DFT results

BaPtIn5 (P4/mmm) by hybrid DFT (HSE06) (remark: doubtful: the k-mesh, or the interpolation on it, may be too coarse) -> electronic DOS in a window of about ±0.2 eV centered on the Fermi energy 0.411 states/eV per atom